DFT results

According to r2SCAN on r2SCAN+rVV10 geometries, reacted W(CO)6 (split into C4O4W (on Al and Ru) and 2 × CO (on Ru)) on clean RuAl(110) (coverage 1.00 per nm²) (remark: other products may be lower) has a work function with the adsorbate of 5.71 eV.
At the PBEsol level, polar orthorhombic (Pca21) HfO2 ((001) film at +2% biaxial strain, single domain, axis 1 the long one and 3 along the polarization as counted from fluorite) (remark: not checked against measurements) shows an elastic constant C11 of 275 GPa, an elastic constant C22 of 374 GPa, an elastic constant C33 of 355 GPa, an elastic constant C23 of 111 GPa, an elastic constant C13 of 78 GPa and an elastic constant C12 of 88 GPa.
At the r2SCAN level, an O atom (bonded to 1 In, 2 Ga and 1 Zn; 2.73 Å from the defect) at an O vacancy (charge +2; the missing O was bonded to 2 In and 2 Zn; nearest metals In at 2.0 Å, Zn at 2.4 Å, In at 2.7 Å, Zn at 2.8 Å and In at 3.4 Å) in amorphous indium gallium zinc oxide with an atomic ratio of In:Ga:Zn = 4:1:1 (remark: such values missed their lab check; a learned potential made the glass; includes a lasting rearrangement of the glass) shows a quadrupole coupling C_Q of ¹⁷O of 1.96 MHz and a field-gradient asymmetry η of 0.46.
At the RPBE-D3//r2SCAN+rVV10 level, HfCp2Cl2 adsorbed on 4H-SiC(0001), with one OH on each top Si atom (coverage 1.02 per nm², intact) (remark: not checked against measurements; an idealized termination) shows an adsorption energy (negative if bound) of -0.65 eV.
At the HSE06 level, an N(Si)2 dangling-bond defect near the Si(001)/Si3N4 interface (4.3 Å into the amorphous Si3N4 from interface 2, total charge 0, reaction: N• + H2 → N-H + H) (remark: one path at one site in one model; not checked against measurements) shows an energy of the transition state relative to the neutral dangling bond alone and H2 in the gas of 0.55 eV, an energy of the final state relative to the neutral dangling bond alone and H2 in the gas of -0.20 eV and a reaction energy from separated reactants to separated products of -0.45 eV.
At the r2SCAN+rVV10//rev-vdW-DF2 level, iPr-dad adsorbed on Ni-terminated δ-Ni2Si(100) (axes b < a < c) (iPr-dad: 1,4-diisopropyl-1,4-diazabutadiene) (remark: the same calculation in rev-vdW-DF2 missed its lab check on binding energies) shows a harmonic free energy of adsorption at 10 Pa (200 °C) of -1.55 eV, a harmonic free energy of adsorption at 10 Pa (300 °C) of -1.22 eV and a harmonic free energy of adsorption at 10 Pa (400 °C) of -0.90 eV.
At the ωB97M-V//ωB97X-D3(BJ) level, the gas-phase dissociative electron attachment e⁻ + GaH2(OiPr) → GaH(OiPr)⁻ + H (remark: not checked against measurements) shows a thermochemical threshold energy at 0 K of 1.76 eV.
According to PBE0-D3(BJ)/SMD//B3LYP-D4 with 12 explicit outer waters, the aqueous equilibrium [In(H2O)6]³⁺ + CN⁻ ⇌ [In(CN)(H2O)6]²⁺ (ligand, in any protonation state: cyanide) (remark: the same calculation in ωB97M-V/SMD missed its lab check; the method's mean absolute error on like measurements is 2.2 log units) has a log10 of the binding constant at 25 °C of 3.5.
According to r2SCAN ΔSCF on r2SCAN+rVV10 geometries, a Cl atom (bonded to 3 Mo of the surface) of reacted SiMe3Cl (split into C3H9Si (on O) and Cl (on Mo)) on Mo(110) slab with a p(2×1) array of O adatoms in threefold-coordinated hollows (½ monolayer) (coverage 0.89 per nm²) (remark: not checked against measurements; other products may be lower) has a core-level Cl 2p3/2 binding-energy shift (relative to Cl bonded to Si in gaseous SiMe3Cl, after adding the adsorbate-free surface's work function) of -1.28 eV, an initial-state part of the Cl 2p3/2 shift (relative to Cl bonded to Si in gaseous SiMe3Cl, after adding the adsorbate-free surface's work function) of 1.87 eV and a final-state (screening) part of the Cl 2p3/2 shift (relative to Cl bonded to Si in gaseous SiMe3Cl, after adding the adsorbate-free surface's work function) of -3.15 eV.
At the LAK on r2SCAN geometries level, an O atom (bonded to 1 Ga and 3 Zn; 3.01 Å from the defect) at an O vacancy holding one H (charge +1; as H on metal; the missing O was bonded to 1 Ga and 3 Zn; nearest metals Zn at 1.7 Å, Zn at 1.8 Å, Zn at 2.6 Å, Ga at 3.2 Å and Ga at 3.2 Å) in amorphous Ga-Zn oxide (Ga:Zn = 1:1) (remark: such values missed their lab check; a learned potential made the glass; includes a lasting rearrangement of the glass) shows a quadrupole coupling C_Q of ¹⁷O of -2.06 MHz.
At the r2SCAN+rVV10 level, a Ruddlesden-Popper Sr2TiO4 supercell (4 f.u.) containing 1 La and 1 Na on the Sr sublattice (lowest arrangement found, stress-free, space group Cm, the ideal Ruddlesden-Popper cell's axes a ≤ b) (remark: not checked against measurements) shows a lattice constant a of 3.859 Å, a lattice constant b of 3.860 Å, a lattice constant c of 12.540 Å, a volume per formula unit of 93.41 Å³ and a mean bond angle at the anions that join octahedra of 174.0 degrees.
At the rev-vdW-DF2 on r2SCAN+rVV10 geometries level, one triplet O2 molecule in porous low-k organosilicate glass (SiCOH) with two methyl groups per three Si atoms (simulated as Si27C18O45H54) (remark: not checked against measurements; the glass is a bond-switching model; the search can miss sites where the gas takes an electron or reacts) shows a solution energy at the lowest site (from the free gas, negative if bound, median over 5 cells) of -0.19 eV.